Simulation summary

| formula | system | functional | remark | core-level C 1s binding-energy shift (relative to C bonded to 2 N in gaseous IMe) [eV] |
|---|---|---|---|---|
| non-crystalline SiO2 carrying 4.1 Si-CH3 terminations per nm² of surface | C atom (bonded to 2 N, and to Si of the surface) of intact adsorbed 1,3-dimethylimidazol-2-ylidene, adsorbate coverage of 0.69 per nm² | PBEsol ΔSCF on r2SCAN+rVV10 geometries | not checked against measurements; one small patch, and a learned potential made the glass | 1.26 |